[r2SCAN+rVV10] M-phase (P21/c) HfO2 (-101) film with 7 layers of metal ions and vacuum on both sides, bare surfaces (remark: not checked against measurements): mean nearest-neighbor cation–anion distance in cation layer 1 from the surface (two-face average) = 2.061 Å, mean nearest-neighbor cation–anion distance in cation layer 2 from the surface (two-face average) = 2.123 Å, mean nearest-neighbor cation–anion distance in cation layer 3 from the surface (two-face average) = 2.130 Å, mean nearest-neighbor cation–anion distance in cation layer 4 from the surface (two-face average) = 2.127 Å
[transition-state theory on ωB97M(2)//PBE0-D3(BJ)] the gas-phase reaction Ti(OEt)4 + HF → TiF(OEt)3 + EtOH (remark: not checked against measurements; the reactants first form a complex; the barrier from the reactants' complex may be much higher): log10 of the pseudo-first-order rate constant in s⁻¹ at 100 Pa of co-reactant and 200 °C = 4.9, log10 of the pseudo-first-order rate constant in s⁻¹ at 100 Pa of co-reactant and 300 °C = 4.4, log10 of the pseudo-first-order rate constant in s⁻¹ at 100 Pa of co-reactant and 400 °C = 4.1
[r2SCAN] TiAlN2 (space group I4_1/amd), V_N–H complex, 3 Ti and 3 Al around the hydrogen atom (remark: not checked against measurements): binding energy of interstitial hydrogen to the vacancy excluding ZPE (positive for attraction) = 2.53 eV, vacancy trapping energy of interstitial hydrogen with zero-point correction (positive when trapping is favorable) = 2.65 eV
[PBEsol (partly with r2SCAN force constants) + T-matrix and Boltzmann transport] diamond-cubic germanium (space group Fd-3m), Na interstitial (Na_{i}), 1E20 defects/cc, defect charge +1, free-carrier scattering off (remark: the same calculation in r2SCAN missed its lab check on dopants that give free carriers; the host's gap nearly or wholly closes in this functional): mean defect scattering rate of 0.5 THz phonons = 0.0098 ns⁻¹, mean defect scattering rate of 1 THz phonons = 0.21 ns⁻¹, mean defect scattering rate of 1.5 THz phonons = 2.2 ns⁻¹, mean defect scattering rate of 2 THz phonons = 24 ns⁻¹, mean defect scattering rate of 3 THz phonons = 70 ns⁻¹, mean defect scattering rate of 4 THz phonons = 25 ns⁻¹